DFT results

Crystal  Case  Theory  Ionization potential [eV]
double perovskite ZrLa$_{2}$MgO$_{6}$  (0 1 0) slab, 8.6 Å film  HISS+SOC  7.0